DFT results

Calculations on chalcopyrite CdGeAs2 (start: HSE06) with G0W0 from HSE06 yield a minimum direct G0W0 band gap (HSE06 starting point) of 0.52 eV and a difference between the lowest direct and fundamental band gaps (E_dir − Eg) from G₀W₀ on top of HSE06 of 0.00 eV. Experiment gives it a band gap of 0.53 eV (chalcopyrite, 298 K). With G0W0 from HSE06, we obtain for orthorhombic SO2 (Aea2) (start: HSE06) a minimum direct G0W0 band gap (HSE06 starting point) of 7.71 eV and a difference between the lowest direct and fundamental band gaps (E_dir − Eg) from G₀W₀ on top of HSE06 of 0.77 eV.